First-principles data

Compound & Case & Theory & Remark & Result \\
\hline
reaction Ru(tmm)(CO)3* → Ru(CH2C(CH)CH2)(CO)3* + H* on Ru(10-15) precovered with 2.4 tmm per nm² & 1.69 nm² cell, tmm: trimethylenemethane & r2SCAN+rVV10//rev-vdW-DF2 & the same calculation in rev-vdW-DF2 missed its lab check on clean surfaces' barriers; a ligand is bound by another atom than usual; the barrier may be far too high, as the path may not begin at the reactant's lowest pose & activation barrier from the adsorbed reactant 0.81 eV \\
CHCHCHCHCHCH* + O* → CHCHCHCCHCH* + OH* step on the (100) surface of Rh & - & harmonic transition-state theory on optB88-vdW//rev-vdW-DF2 & the same calculation in rev-vdW-DF2 missed its lab check on barriers & log10 of the forward rate constant in s⁻¹ (200 °C, per site at unit coverages) -3.8; log10 of the forward rate constant in s⁻¹ (300 °C, per site at unit coverages) -0.9; log10 of the forward rate constant in s⁻¹ (400 °C, per site at unit coverages) 1.1; log10 of the backward rate constant in s⁻¹ (300 °C, per site at unit coverages) -1.3 \\
aluminium nitride (AlN) & (Ti_{Al}–H_{i}) defect complex, charge -1, spin 1/2, about Cs symmetry, nucleus: Al with 4 N at 1.85 to 1.91 Å, 3.25 Å from the atom with the most spin, mean of 2 alike & PBEsol on HSE06 geometries & the isotropic part lacks core polarization & isotropic ²⁷Al hyperfine coupling a 3.15 MHz; axial ²⁷Al hyperfine coupling b (A∥ = a + 2b) 0.55 MHz \\
α-cristobalite SiO2(101) at a hydroxyl coverage of 4.9 nm⁻² (one OH per silanol Si) & reaction O-H* + SiHMe3 → O-SiMe3* + H2 (first ligand exchange), computational cell spanning 1.63 nm^2 & transition-state theory on rev-vdW-DF2//r2SCAN+rVV10 & r2SCAN+rVV10 missed its lab check on barriers & log10 of the rate of crossing the barrier in s⁻¹ (from the gas at 1 Torr, per free site, 100 °C) -13.9; log10 of the rate of crossing the barrier in s⁻¹ (from the gas at 1 Torr, per free site, 200 °C) -10.7; log10 of the rate of crossing the barrier in s⁻¹ (from the gas at 1 Torr, per free site, 300 °C) -8.6; log10 of the rate of crossing the barrier in s⁻¹ (from the gas at 1 Torr, per free site, 400 °C) -7.1; log10 of the rate constant of crossing the barrier in s⁻¹ (from the adsorbed state, 100 °C) -7.7; log10 of the rate constant of crossing the barrier in s⁻¹ (from the adsorbed state, 200 °C) -3.6 \\